Computed values

Ga$_{4}$Sb$_{2}$S$_{9}$ [P2$_{1}$/m] by r2SCAN+rVV10 -> shear modulus 17 GPa, elastic modulus 43 GPa